Within r²SCAN+rVV10, the band of the antisymmetric C-H stretch of CH3 bonded to O (2 modes per cell) at the reacting site after the step O-H* + SiMe3(OMe) → O-SiMe2(OMe)* + CH4 on OH-terminated amorphous SiO2 (4.1 OH nm⁻²) (A_cell = 1.5 nm²) (remark: one small patch, and a learned potential made the glass; the product may have lower forms) is found to have a mean length of the stretching bonds of 1.092 Å and a Cartesian force constant between the bond's two atoms (along the bond) of 30.1 eV/Å².